DFT results

Formula & Space group & Case & Theory & Result \\
\hline
ZnInGaO4 (indium gallium zinc oxide) & R3m & vanadium-for-In substitution, modeled as ordered, net defect charge +1 e, total spin 1/2 & r2SCAN & shortest V–O interatomic distance 1.88 Å; spring constant for stretching between vanadium and the closest oxygen atom 5.5 eV/Å²; vanadium–oxygen separation for the 2nd to 3rd closest neighbouring oxygen atoms 1.98 Å; k_stretch(V–O) for the 2nd–3rd closest O atoms to V 2.9 eV/Å²; d(V–O) for the 4th nearest O atom 2.02 Å; k_stretch(V–O) for the 4th nearest O 1.1 eV/Å² \\
α-Al2O3 & R-3c & V on Al's site, neutral, 2 unpaired electrons & HSE06 & vanadium–oxygen distance for the 3 closest oxygen neighbors 1.94 Å; V–O bond-stretching force constant (3 nearest O neighbours) 8.7 eV/Å²; 4th to 6th shortest V–O interatomic distance 2.03 Å; V–O stretching force constant for the 4th to 6th nearest O atoms 5.5 eV/Å² \\